{"compound": "Rh2ZrIn", "space_group": "#225", "method": "DFT (r2SCAN)", "average Rh Bader charge [e]": -1.05, "average Zr Bader charge [e]": 1.70, "average In Bader charge [e]": 0.40}
{"compound": "YTa2Ga4", "space_group": "#139", "method": "DFT (r2SCAN)", "average Y Bader charge [e]": 1.61, "average Ta Bader charge [e]": 0.54, "average Ga Bader charge [e]": -0.67}
{"compound": "Ba2AgZrSe5", "space_group": "#36", "method": "r2SCAN+rVV10", "average Ag Bader charge [e]": 0.27, "average Ba Bader charge [e]": 1.44, "average Zr Bader charge [e]": 2.06, "average Se Bader charge [e]": -1.04}
{"compound": "TiNb4Tc5", "space_group": "#123", "method": "DFT (r2SCAN)", "average Ti Bader charge [e]": 1.34, "average Nb Bader charge [e]": 1.00, "average Tc Bader charge [e]": -1.07}
{"compound": "BaRhAl9", "space_group": "#194", "method": "DFT (r2SCAN)", "average Ba Bader charge [e]": 1.12, "average Rh Bader charge [e]": -4.82, "average Al Bader charge [e]": 0.41}
{"compound": "ZnIn2Te2Se2", "space_group": "#1", "method": "r2SCAN+rVV10", "average Zn Bader charge [e]": 0.69, "average In Bader charge [e]": 0.96, "average Te Bader charge [e]": -0.53, "average Se Bader charge [e]": -0.78}
{"compound": "Ba2Ag4AuGa3", "space_group": "#115", "method": "DFT (r2SCAN)", "average Ba Bader charge [e]": 1.31, "average Ag Bader charge [e]": -0.46, "average Au Bader charge [e]": -0.68, "average Ga Bader charge [e]": -0.03}
{"compound": "Rb2LiNbCl6", "space_group": "#12", "method": "r2SCAN+rVV10", "average Rb Bader charge [e]": 0.88, "average Li Bader charge [e]": 0.91, "average Nb Bader charge [e]": 1.86, "average Cl Bader charge [e]": -0.76}
{"compound": "KEu(SO4)2", "space_group": "#2", "method": "DFT (r2SCAN)", "average K Bader charge [e]": 0.91, "average Eu Bader charge [e]": 2.26, "average S Bader charge [e]": 4.10, "average O Bader charge [e]": -1.42}
{"compound": "C12H14I2N2O8", "space_group": "#2", "method": "r2SCAN+rVV10", "average C Bader charge [e]": 0.21, "average H Bader charge [e]": 0.14, "average O Bader charge [e]": -1.06, "average N Bader charge [e]": -1.34, "average I Bader charge [e]": 3.33}
{"compound": "Ti4W2C3S3", "space_group": "C2/c", "method": "DFT (r2SCAN)", "average Ti Bader charge [e]": 1.62, "average W Bader charge [e]": 1.38, "average C Bader charge [e]": -1.86, "average S Bader charge [e]": -1.23}
{"compound": "Ti8NiSn2", "space_group": "#8", "method": "DFT (r2SCAN)", "average Ti Bader charge [e]": 0.59, "average Ni Bader charge [e]": -1.58, "average Sn Bader charge [e]": -1.57}
{"compound": "ordered NaInTe1.5Se0.5", "space_group": "#5", "method": "r2SCAN+rVV10", "average Na Bader charge [e]": 0.85, "average In Bader charge [e]": 0.94, "average Te Bader charge [e]": -0.85, "average Se Bader charge [e]": -1.02}
{"compound": "ordered SrRh2Sb1.5As0.5", "space_group": "#115", "method": "DFT (r2SCAN)", "average Sr Bader charge [e]": 1.41, "average Rh Bader charge [e]": -0.68, "average Sb Bader charge [e]": 0.07, "average As Bader charge [e]": -0.32}
{"compound": "Ba2Zn(BO3)2", "space_group": "#12", "method": "DFT (r2SCAN)", "average Ba Bader charge [e]": 1.61, "average Zn Bader charge [e]": 1.42, "average B Bader charge [e]": 2.38, "average O Bader charge [e]": -1.57}
{"compound": "MgRuB2", "space_group": "#62", "method": "DFT (r2SCAN)", "average Mg Bader charge [e]": 1.67, "average Ru Bader charge [e]": -0.51, "average B Bader charge [e]": -0.58}
{"compound": "ScAg2Si2", "space_group": "#139", "method": "DFT (r2SCAN)", "average Sc Bader charge [e]": 1.60, "average Ag Bader charge [e]": -0.33, "average Si Bader charge [e]": -0.47}
{"compound": "CoPdRhS4", "space_group": "#74", "method": "DFT (r2SCAN)", "average Co Bader charge [e]": 0.78, "average Pd Bader charge [e]": 0.34, "average Rh Bader charge [e]": 0.58, "average S Bader charge [e]": -0.42}
{"compound": "SrNi2Sn", "space_group": "#166", "method": "DFT (r2SCAN)", "average Sr Bader charge [e]": 1.37, "average Ni Bader charge [e]": -0.55, "average Sn Bader charge [e]": -0.27}
{"compound": "C9H13F6N2O2PRu", "space_group": "#1", "method": "r2SCAN+rVV10", "average N Bader charge [e]": -1.11, "average H Bader charge [e]": 0.22, "average Ru Bader charge [e]": 1.08, "average C Bader charge [e]": 0.19, "average P Bader charge [e]": 3.99, "average O Bader charge [e]": -1.22}
{"compound": "La6Ge2PSe3", "space_group": "#12", "method": "r2SCAN+rVV10", "average La Bader charge [e]": 1.62, "average Ge Bader charge [e]": -1.85, "average P Bader charge [e]": -1.80, "average Se Bader charge [e]": -1.39}
{"compound": "FeRh5Pt2", "space_group": "#139", "method": "DFT (r2SCAN)", "average Fe Bader charge [e]": 0.80, "average Rh Bader charge [e]": -0.07, "average Pt Bader charge [e]": -0.22}
{"compound": "thulium pyrogermanate (Tm2Ge2O7)", "space_group": "#92", "method": "DFT (r2SCAN)", "average Tm Bader charge [e]": 2.26, "average Ge Bader charge [e]": 2.48, "average O Bader charge [e]": -1.36}
{"compound": "potassium trithionate (K2S3O6)", "space_group": "#62", "method": "DFT (r2SCAN)", "average K Bader charge [e]": 0.91, "average S Bader charge [e]": 2.19, "average O Bader charge [e]": -1.39}